Simulation summary

compound & symmetry & system & theory & defect formation energy [eV] \\
\hline
Fe2TlS2 & I4/mmm & neutral H interstitial, 25-atom cell, from the pure elements & PET-OMat-S (machine-learned potential) & 0.81 \\
Au$_4$In$_7$Bi & P-43m & neutral Au$_{\mathrm{i}}$, supercell size: 24 atoms, reference: pure elements & PBEsol & 0.77 \\